Calculated properties

[rev-vdW-DF2] elementary step Al(CH3CH(CH2)CH3)3F* → Al(CH3CH(CH2)CH3)2F* + CH3CH(CH2)CH3* over the Al–Ru-terminated (110) surface of RuAl: breaking Al-C bond distance at the TS = 2.81 angstrom, magnitude of the TS imaginary frequency with the slab atoms held fixed = 71 1/cm, Q_ads^TS (Bader, net) = -0.59 e, zero-point energy contribution to the forward activation barrier = -0.01 eV
[LAK with a full core hole on r2SCAN geometries] amorphous In-Ga oxide (In:Ga = 2:1), O atom (neighbours Ga at 1.85 Å (which has 4 O), In at 2.08 Å (4 O), In at 2.16 Å (6 O)), defect-free, quenched sample 6, 1 eV broadening, energy scale calibrated to ZnO's measured peak (remark: such values missed their lab check; a learned potential made the glass): photon energy at which the O K-edge absorption cross section first reaches 0.25 Mb = 531.99 eV, E_centroid (O K-edge XAS, 528–548 eV) = 538.13 eV, O K-edge XAS peak position (1st of 2 peaks) = 534.7 eV, O K-edge absorption peak energy (2nd of 2 peaks) = 536.6 eV